DFT results

According to GGA-PBEsol, CuZnHgBSe4 (I-4) has an atomic volume of 20.5 Å³/atom.
At the HISS level, CaMnF6 (R-3) (-4.5% uniaxial strain along [0001], other dimensions held) shows a net magnetic moment μ of 0.38 μB/atom.
At the GGA-PBEsol level, Zr3Ta6BC2 (C2/m) shows a D(E) averaged from about 0.4 eV below to about 0.4 eV above EF of 0.589 states/eV per atom, a Γ-point frequency of the computational cell's topmost phonon branch of 744.0 cm-1 and a ZrTa2C–ZrTa2B mixing energy (Cmmm endmembers as reference) of -6.000 meV/atom.
At the HISS level, InGaNSb (Pmn2_1) shows a D(E) averaged from about 0.2 eV below to about 0.2 eV above EF of 0.080 states/eV per atom.
At the MACE-MPA-0 (machine-learned potential) level, KNaTiWN4 (I-4) shows a C44 of 23.02 GPa, a Γ-point frequency of the computational cell's topmost phonon branch of 970.0 cm-1, a K2TiWN4–Na2TiWN4 mixing energy (I-4 endmembers as reference) of 21.62 meV/atom, a Poisson's ratio (Voigt–Reuss–Hill average) of 0.275, a vL (polycrystal) of 4.044 km/s and a shear sound speed (polycrystalline) of 2.254 km/s.
According to SG4, Mg2NaInSe4 (Cm) has a formation energy from the elements of -0.90 eV/atom.
At the r²SCAN level, Ba2AuAs (R-3m) shows an atomic volume of 37.9 Å³/atom.
According to r²SCAN, TiN (P6_3/mmc) (started as P63/mmc) has a ρλ figure of merit for basal-plane transport of 9.583 10⁻¹⁶ Ω m², a ρ0 × λ (∥ c) of 7.157 10⁻¹⁶ Ω m² and an energy relative to the rock-salt phase of 111.0 meV/atom.
At the GGA-PBEsol level, Ca2PCl (R-3m) shows an atomic volume of 24.6 Å³/atom.
At the PET-OMat-S (machine-learned potential) level, SrTe3 (P4/mbm) shows an incompressibility of 35 GPa.
At the HSE level, MoRu7 (Cmm2) shows an atomic volume of 13.5 Å³/atom.
According to r²SCAN+D3(BJ), BaCa2SrNb2O9 (P-3m1) (remark: doubtful) has a hole effective mass (harmonic mean over directions) of 1.957 m0.
At the r²SCAN level, NbPd2Al (P4/mmm) (at 6 GPa) (remark: without LO-TO splitting) shows a highest Γ-point phonon frequency of 332 cm-1.
At the GGA-PBEsol level, Hg6S4SeTe (P3m1) shows a lowest ω_opt(Γ) (< 0 if imaginary) of 12.97 cm-1.
At the GGA-PBEsol level, Ta3Ti2 (I4/mmm) shows a ρλ figure of merit for basal-plane transport of 4.232 10⁻¹⁶ Ω m², a ρ0 × λ (∥ c) of 6.495 10⁻¹⁶ Ω m², a Poisson's ratio (Voigt–Reuss–Hill average) of 0.414, a vL (polycrystal) of 4.019 km/s, a shear sound speed (polycrystalline) of 1.539 km/s and an elastic Debye temperature θD of 201.8 K.
According to optB88-vdW, ordered SnS0.25Se0.5Te0.25 (C2/m) has a lowest ω_opt(Γ) (< 0 if imaginary) of -69.68 cm-1.